First-principles data

According to HSE06 on r2SCAN geometries, thallium-doped 4H-SiC (P6_3mc) with [Tl_C] = 7.6×10²⁰ cm⁻³ (1.56% of that sublattice) (neutral dopant in a periodic supercell, hexagonal site with 4 Si neighbors, undoped r2SCAN lattice parameters, 3m site symmetry, without SOC) (remark: not checked against measurements; another form is close in energy, and other methods may prefer it) has a calculated mean energy of the third-lowest minority-spin impurity band in the gap (above the valence band edge) of 2.23 eV, a calculated bottom of the third-lowest minority-spin impurity band in the gap (above the valence band edge) of 2.19 eV, a calculated top of the third-lowest minority-spin impurity band in the gap (above the valence band edge) of 2.34 eV, a filling of the third-lowest minority-spin impurity band in the gap of 25 %, a share on Tl of the third-lowest minority-spin impurity band in the gap of 31 % and a share on Tl's neighbors of the third-lowest minority-spin impurity band in the gap of 26 %.